## Fe6In2SnPb3 (Imm2), at 3 GPa
GGA-PBEsol results
remark: not the ground state; doubtful: the average over energy may be far from the value at the Fermi level itself, and can even change the other way
electronic DOS in a window of about ±0.4 eV centered on the Fermi energy: 0.707 states/eV per atom

## VPt2Al4 (R-3m), +3% uniaxial strain along [1-100]
HSE results
remark: not the ground state
electronic DOS in a window of about ±0.4 eV centered on the Fermi energy: 0.299 states/eV per atom